Calculated properties

PBE run on ordered YSc0.5In0.5N2 in No. 160, biaxially strained by -1.5% in the (0001) plane finished: average electron effective mass = 0.36 m₀
PBEsol run on ordered W0.5Mo0.5SSe, nanosheet, biaxially strained in plane by +2.25% finished: average electron effective mass = 0.37 m₀